Crystal; Symmetry; System; Method; Remark; Isotropic hyperfine interaction with the ²⁹Si nucleus [MHz]; b(²⁹Si) (A∥ = a + 2b) [MHz]
4H-SiC; P6₃mc; complex formed by a sulfur-for-carbon substitution and a beryllium-for-silicon substitution (S_C–Be_Si), 4H polytype, charge +1, spin 1/2, on the hexagonal site of Si and the quasi-cubic site of C, about C1 symmetry, nucleus: Si with 4 C at 1.87 to 1.90 Å, 1.87 Å from the atom with the most spin; DFT-HSE06; the isotropic part lacks core polarization; 26.9; -1.68